Calculated properties

compound  system  method  result
Ge  boron–antimony complex (B_Ge–Sb_Ge), at the measured lattice, charge 0, atom: B with 3 Ge at 2.14 Å and 1 Sb at 2.33 Å, part of the defect  r2SCAN meta-GGA  ground-state Bader charge of B -0.31 e
MgO  boron–scandium complex (B_Mg–Sc_Mg), charge +2, atom: B with 3 O at 1.40 to 1.41 Å and 3 Mg at 2.43 to 2.44 Å, part of the defect  r2SCAN meta-GGA  ground-state Bader charge of B 2.33 e
bare CoSi2(111), ending in a Si-Co-Si trilayer  B atom (bonded to 3 H, and to Si and Co of the surface) of intact adsorbed BH3, coverage 0.91 per nm²  r2SCAN on r2SCAN+rVV10 geometries  ground-state Bader charge of B 1.09 e; Q_Bader of B (final state, incl. core-hole charge) -0.68 e; extra electrons in the adsorbate's Bader volumes with the core hole relative to the ground state (overestimate of charge transfer) 1.12